Compound, Case, Theory, Remark, E_ads of the molecule (negative = bound) [eV]
α-cristobalite SiO2(101) with 4.9 single silanols per nm², "butanethiol adsorbed, 1.63 nm² cell", optB88-vdW//r2SCAN+rVV10, not checked against measurements, -0.83
clean Cu(111) surface, "tetraisopropoxohafnium adsorbed on a full inhibitor layer of butanethiol (bound by BuSH → C4H9S* + ½ H2; 6.1 per nm²), 1.48 nm² cell", optB88-vdW//r2SCAN+rVV10, not checked against measurements, -1.02
clean W(110) surface, "H2 adsorbed on a full inhibitor layer of butylphosphonic acid (bound by BuPO3H2 → PC4H10O3* + ½ H2; 5.4 per nm²), 1.48 nm² cell", optB88-vdW//r2SCAN+rVV10, r2SCAN+rVV10 missed its lab check on layers' densities and losses, 0.09
amorphous Si3N4 with 4.3 NH2 and 4.3 NH per 100 Å² of surface, "bis(ethylcyclopentadienyl)ruthenium adsorbed on a full inhibitor layer of benzotriazole (bound by benzotriazole + NH2* → C6H4N3* + NH3; 3.4 per nm²), 1.16 nm² cell", rev-vdW-DF2//r2SCAN+rVV10, not checked against measurements; one patch of a glass that a learned potential made; the slab has a lower form, -0.63
"TiN(111), with a full layer of F in the places of the next N", "H2 adsorbed, 0.93 nm² cell", rev-vdW-DF2//r2SCAN+rVV10, not checked against measurements, -0.05
amorphous HfO2 surface with an OH density of 6.7 nm⁻², "1-hexene adsorbed, 1.19 nm² cell", optB88-vdW//r2SCAN+rVV10, not checked against measurements; one patch of a glass that a learned potential made, -0.96
amorphous Al2O3 surface with an OH density of 7.2 nm⁻², "isopropanol adsorbed, 1.11 nm² cell", r2SCAN+rVV10, not checked against measurements; one patch of a glass that a learned potential made; the slab has a lower form, -1.24
clean Mo(110) surface, "H2 adsorbed on a full inhibitor layer of hexanethiol (bound by HexSH → C6H13* + S* + ½ H2; 2.6 per nm²), 1.54 nm² cell", rev-vdW-DF2//r2SCAN+rVV10, r2SCAN+rVV10 missed its lab check on layers' densities and losses, -0.09
clean Ru(0001) surface, "dicarbonyl(cyclopentadienyl)(ethyl)ruthenium adsorbed, 1.01 nm² cell", r2SCAN+rVV10, -, -3.23
wurtzite CoO(0001) with 5.7 bridging OH per nm² (a model of cobalt's native oxide), "Mo(CO)6 adsorbed, 1.40 nm² cell", r2SCAN+rVV10, not checked against measurements, -0.63